{"compound": "KTaB2O6", "space_group": "Pmn2_1", "method": "r²SCAN+rVV10", "mass density [g/cc]": 4.25, "ΔE vs. competing phases [meV atom⁻¹]": 31, "cohesive energy E_c [eV atom⁻¹]": 6.69}
{"compound": "ThPdIn", "space_group": "P-62m", "method": "r²SCAN+rVV10", "mass density [g/cc]": 10.91, "ΔE vs. competing phases [meV atom⁻¹]": -65, "cohesive energy E_c [eV atom⁻¹]": 5.29, "total DOS at the Fermi energy [per eV per atom]": 0.49}
{"compound": "AcSi2H", "space_group": "P3m1", "method": "DFT (r2SCAN)", "mass density [g/cc]": 6.41, "cohesive energy E_c [eV atom⁻¹]": 4.18, "total DOS at the Fermi energy [per eV per atom]": 0.354}
{"compound": "ZrTiGa", "space_group": "P6_3/mmc", "method": "DFT-PBEsol", "mass density [g/cc]": 6.54, "total DOS at the Fermi energy [per eV per atom]": 1.16}
{"compound": "CaZnSb", "space_group": "P63/mmc", "method": "DFT (r2SCAN)", "mass density [g/cc]": 5.09, "ΔE vs. competing phases [meV atom⁻¹]": 19, "cohesive energy E_c [eV atom⁻¹]": 2.82, "total DOS at the Fermi energy [per eV per atom]": 0.03}
{"compound": "Tl5Sn3", "space_group": "Cmcm", "method": "DFT (r2SCAN)", "mass density [g/cc]": 8.81, "cohesive energy E_c [eV atom⁻¹]": 2.44, "total DOS at the Fermi energy [per eV per atom]": 0.443}
{"compound": "WSb2O6", "space_group": "P2_1/c", "method": "r²SCAN+rVV10", "mass density [g/cc]": 7.03, "ΔE vs. competing phases [meV atom⁻¹]": 10, "cohesive energy E_c [eV atom⁻¹]": 5.32, "experiment": "WSb2O6 (tungstibite, P21212): density 6.9 g/cm³ (single crystal)"}
{"compound": "YCo2Si2", "space_group": "I4/mmm", "method": "DFT (r2SCAN)", "mass density [g/cc]": 6.05, "ΔE vs. competing phases [meV atom⁻¹]": -96, "cohesive energy E_c [eV atom⁻¹]": 5.34, "total DOS at the Fermi energy [per eV per atom]": 0.42}